First-principles data

Q: What does r²SCAN+rVV10//rev-vdW-DF2 give for MoN(PF3) adsorbed on Mo/N-terminated β-Mo2N(001) (remark: the same calculation in rev-vdW-DF2 missed its lab check)?
A: The ΔE$_{f}$ (vs. Mo(s), HF(g), PH$_{3}$(g), NH$_{3}$(g), H$_{2}$(g)) is -1.79 eV.

Q: What does HISS give for oxygen interstitial (O_i) in amorphous In-Zn oxide with In:Zn = 1:3 (at a site where it rests at charge 0 as a peroxide ion, with O bonded to Zn at 2.07 Å, In at 2.28 Å, In at 2.41 Å, and O bonded to Zn at 2.05 Å, Zn at 2.10 Å, In at 2.22 Å, Fermi level at the conduction band minimum, against ½O2) (remark: a learned potential made the glass; not checked against measurements, and a related check on crystals missed; a single hole may be bound too weakly; one site in one model)?
A: The formation energy in charge state -1 is -0.48 eV.

Task: estimate the r²SCAN+rVV10//rev-vdW-DF2 result for Hf(HN(CH3)2)(N(CH3)2)2(NH2) adsorbed on Hf/N-terminated HfN(100) (remark: the same calculation in rev-vdW-DF2 missed its lab check; the program warned about an electronic state).
Answer: ΔE$_{form}$ (ref. Hf(s), CH$_{4}$(g), NH$_{3}$(g), H$_{2}$(g)) 0.55 eV

Task: estimate the RPBE//rev-vdW-DF2 result for SiH3 adsorbed on Si-terminated C49-TiSi2(021) (axes a < c < b) (remark: the same calculation in rev-vdW-DF2 missed its lab check).
Answer: formation energy w.r.t. SiH$_{4}$(g) + H$_{2}$(g) -0.44 eV

Task: estimate the optB88-vdW//rev-vdW-DF2 result for single-atom P adsorbate on the Rh(111) facet (remark: the same calculation in rev-vdW-DF2 missed its lab check).
Answer: formation energy w.r.t. PH$_{3}$(g) + H$_{2}$(g) -2.18 eV

Task: estimate the r2SCAN result for near-interface oxygen vacancy in a-HfO$_{2}$/a-InGaZn$_{4}$O$_{7}$ (mixed Hf/In/Zn coordination (1/1/2), 0.9 Å inside a-InGaZn$_{4}$O$_{7}$ from interface 2, E$_{F}$ at the top of the a-InGaZn$_{4}$O$_{7}$ valence band, μ set by molecular O$_{2}$) (remark: one site in one model; a nearby site is lower; a lower state of another sort isn't counted; not converged with the cell's size; a lower structure may be missing; not checked against measurements).
Answer: defect formation energy in charge state +2 2.35 eV

Task: estimate the HISS result for O interstitial in 2:3:1 (In:Ga:Zn) amorphous In-Ga-Zn oxide (at a site where it rests at charge 0 as a peroxide ion, with O bonded to Ga at 2.06 Å, Ga at 2.24 Å, In at 2.28 Å, and O bonded to In at 2.19 Å, In at 2.45 Å, Fermi level at the conduction band minimum, against ½O2) (remark: a learned potential made the glass; not checked against measurements, and a related check on crystals missed; one site in one model).
Answer: formation energy in charge state 0 0.24 eV and formation energy in charge state -2 -1.95 eV

Task: estimate the r2SCAN result for a-InGaZnO (In:Ga:Zn = 1:3:2) with one O atom replaced by F (n-type limit (E$_{F}$ at the CBM), chemical potentials set by ½F$_{2}$ and ½O$_{2}$, original first shell of the O site: Ga at 1.85 Å, In at 2.09 and 2.09 Å) (remark: a learned potential made the glass; not checked against measurements; one site in one model).
Answer: formation energy in charge state +1 -0.70 eV

Q: What does HISS give for O interstitial in 1:3:6 (In:Ga:Zn) amorphous In-Ga-Zn oxide (site of a peroxide dumbbell at defect charge 0, one O lying 1.88 Å from Ga and 2.04 Å from Zn, its partner 1.99 Å from Ga and 2.00 Å from Zn, Fermi level at E$_{C}$, half of one O$_{2}$ molecule as reference) (remark: a learned potential made the glass; not checked against measurements, and a related check on crystals missed; a single hole may be bound too weakly; one site in one model; a lower form of another sort isn't counted)?
A: The formation energy in charge state -1 is 0.59 eV.

Q: What does r2SCAN give for fluorine substituting for oxygen in amorphous Ga$_{2}$O$_{3}$ (relative to half a molecule each of F$_{2}$ and O$_{2}$, electron chemical potential at the CBM, O site originally bonded to Ga at 1.81, 1.87 and 1.92 Å) (remark: a learned potential made the glass; not checked against measurements; one site in one model)?
A: The formation energy in charge state +1 is 0.19 eV.

Task: estimate the rev-vdW-DF2 result for Pt(CH$_{2}$) on the (111) surface of platinum (remark: this method missed its lab check).
Answer: E$_{form}$ (ref. Pt(s), CH$_{4}$(g), H$_{2}$(g)) 1.62 eV

Task: estimate the optB88-vdW//rev-vdW-DF2 result for Ta(C$_{2}$H$_{5}$)(CH$_{3}$)$_{3}$Cl adspecies on the Al termination of Al$_{3}$Ta(110) (remark: the same calculation in rev-vdW-DF2 missed its lab check).
Answer: ΔE$_{form}$ (ref. Ta(s), CH$_{4}$(g), HCl(g), H$_{2}$(g)) 1.83 eV